tetragonal ordered Cd₀.₅Hg₀.₅S (space group I4̄2d, No. 122) by r2SCAN => atomic volume 25.8 Å³/atom